HSE predicts that Ag2CdSiSeTe3 in Cm (Cm order with 50% unlike pairs) has a volume of 30 Å³ per atom.

r²SCAN gives triclinic Al2AsS6SbSe2 in P1 a volume of 26 Å³ per atom.

PET-OMAD-S (machine-learned potential) gives tetragonal CaIn2Te4 in I422 (-3% (001) biaxial strain) a volume of 31 Å³ per atom.

GGA-PBEsol predicts that orthorhombic CaLuSi2 in Amm2 has a volume of 21 Å³ per atom.

r²SCAN predicts that triclinic Ag2CuO4P in P1 (+1.6% axial strain in the [001] direction) has a volume of 13 Å³ per atom.

PET-OMat-S+D3(BJ) (machine-learned potential) gives In2Ga3As3Sb2 in R3m (+0.75% uniaxial strain along [0001]) a volume of 28 Å³ per atom.

r²SCAN predicts that epsilon-tricobalt nitride (+0.8% (10-10) biaxial strain) (remark: doubtful) has a volume of 10 Å³ per atom.

MACE-MPA-0+D3(BJ) (machine-learned potential) predicts that triclinic ordered SnS1.5Se0.5 in P-1 has a volume of 23 Å³ per atom.

GGA-PBEsol predicts that tetragonal B2Co2LaO3Y2 in I4/mmm (-0.5% (001) biaxial strain) has a volume of 12 Å³ per atom.

r²SCAN gives tetragonal Fe8Si in I4/mmm (magnetic ordering: ferromagnetic) (remark: doubtful: it relaxed to a cell whose proportions differ from the given one's by over 8%) a volume of 12 Å³ per atom.

GGA-PBEsol predicts that orthorhombic B2Cr2Ni in Immm has a volume of 9 Å³ per atom.

PET-OMAD-S (machine-learned potential) gives orthorhombic CGeSi in Ima2 (external pressure of 9 GPa) a volume of 13 Å³ per atom.